Simulation summary

KSiTe2 (space group I-42m)
functional: r2SCAN+rVV10
formation enthalpy: -0.5 eV per atom

DyBO3 (space group R-3c), (10-14) surface
functional: DFT (r2SCAN)
remark: 4f levels left out
ionisation energy: 6.0 eV

HoS (space group Fm-3m)
functional: hybrid DFT (HSE06)
formation enthalpy: -2.1 eV per atom

B3Nb2Sb (space group Cmcm)
functional: r2SCAN+rVV10
formation enthalpy: -0.6 eV per atom

Fe5MnSi4 (space group Cmcm), neutral missing iron atom (V_Fe), Fe-rich growth conditions
functional: DFT (r2SCAN)
formation enthalpy: 0.7 eV

Ga2O7Y2Zn (space group Pnnm)
functional: DFT (r2SCAN)
remark: without LO-TO splitting
highest optical phonon frequency at Γ: 724 1/cm

BeTe2Zn (space group P-4m2)
functional: hybrid DFT (HSE06)
computed smallest direct gap: 2.79 eV

GeZr2(111) surface (space group I4/mcm)
functional: DFT (r2SCAN)
work function: 3.7 eV